{"compound": "ZnCu2SiSe3S(11-1) surface", "space_group": "Cm", "system": "terminated by a half layer of Zn, with Se beneath, from the bulk band edges", "method": "HSE06", "valence band maximum below the vacuum level [eV]": 5.43}